Simulation summary

| crystal | symmetry | case | functional | result |
|---|---|---|---|---|
| Pt₃Ni₅ | C2/m, monoclinic | substitutional gold impurity at the nickel site (Au_Ni) (next to 9 Ni and 3 Pt), 1/15 substitution | r2SCAN | a 11.32 angstrom; cell length b 2.674 angstrom; lattice parameter c 8.777 angstrom; mean distance between the dopant and its 12 nearest neighbours 2.662 angstrom; relative change in volume per atom 2.443 % |
| MgCd₃Se₄ | P4̄3m, cubic | substitutional arsenic impurity at the selenium site (As_Se), 1/16 substitution | r2SCAN | a 6.086 angstrom; mean distance between the dopant and its 4 nearest neighbours 2.587 angstrom; relative change in volume per atom 0.005 % |